Simulation summary

According to HSE06@PBE, CaPbZr2O6 (Pmm2) has a calculated band gap of 4.7 eV.